DFT results

Task: estimate the PBEsol result for rhodium monosilicide (#62) (remark: not checked against measurements).
Answer: (ħω_p,a)² 1.35 eV², squared Drude plasma frequency (ħω_p)² along b 10.2 eV² and (ħω_p,c)² 5.31 eV²

Q: What does PBEsol give for B20 AlPt (#198) (remark: not checked against measurements)?
A: The Drude plasma frequency squared, (ħω_p,D)² is 7.67 eV².

Q: What does r²SCAN give for Ga3Lu (#221) (remark: not checked against measurements)?
A: The Drude plasma frequency squared, (ħω_p,D)² is 56.6 eV².

Q: What does r²SCAN give for CsCl-type GaRu (remark: not checked against measurements)?
A: The Drude plasma frequency squared, (ħω_p,D)² is 57.9 eV².

Task: estimate the r2SCAN + spin-orbit coupling result for Ni2LuGe2 (#139) (remark: not checked against measurements).
Answer: (ħω_p,a)² 19.8 eV² and (ħω_p,c)² 34.2 eV²

Task: estimate the PBEsol result for AlTi2N MAX phase (remark: not checked against measurements).
Answer: (ħω_p,a)² 15.5 eV² and (ħω_p,c)² 11.7 eV²

Task: estimate the RPBE result for V2B3 (Cmcm) (remark: not checked against measurements).
Answer: (ħω_p,a)² 19.1 eV², squared Drude plasma frequency (ħω_p)² along b 15.0 eV² and (ħω_p,c)² 24.3 eV²

Q: What does r2SCAN + spin-orbit coupling give for YCu2Si2 (I4/mmm) (remark: not checked against measurements)?
A: The (ħω_p,a)² is 25.6 eV² and the (ħω_p,c)² is 25.5 eV².